Computed values

Hf2SnS5Se, In substituting for Hf (next to 6 S) in a sheet, 1 of 6 replaced; vdW-DF3-opt2; calculated largest eigenvalue gap in the neighborhood of the Fermi level: 0.744 eV; calculated HOMO-LUMO energy gap ΔE_HL: 0.000 eV
ZnS (space group Cm, #8), Co substituting for Zn (site 2 of 5), 1 of 15 replaced; r2SCAN; net spin magnetic moment per cell: 3 Bohr magnetons; largest local magnetic moment (spin contribution): 2.426 Bohr magnetons
Pt4PdNi5(110) surface (space group P4/mmm, #123), t_film = 7.6 Å; HSE06; calculated band gap: 0.00 eV
Ni2Co5Ru3 (space group Amm2, #38); SevenNet-l3i5 (machine-learned potential); G_VRH: 80.21 GPa; Hill Young's modulus E_H: 217.6 GPa; maximum phonon frequency at Γ (simulation cell): 305.9 cm-1; NiRu4–NiCo4 mixing energy (I4/mmm endmembers as reference): 56.55 meV per atom; ν_VRH: 0.356; isotropic aggregate V_P: 5.943 km s⁻¹
WMo2Se4Te2, As substituting for Se (site 2 of 4) in a sheet, 1 of 12 replaced; PBEsol (remark: doubtful); work function: 5.44 eV
Ca6Pt5Au (space group Immm), (001) surface, 22.0 Å film; HSE06; work function: 2.90 eV
Rb2SrCdAs2 (space group P-4m2, #115), neutral Sr on the Rb site, 24-atom supercell, referenced to the pure elements; PET-OMat-S (machine-learned potential); energy of formation: -0.26 eV
BeHg2Te3 (space group P1, #1), Ag substituting for Hg (site 2 of 4), 1 of 8 replaced; LDA; calculated HOMO-LUMO energy gap ΔE_HL: 0.000 eV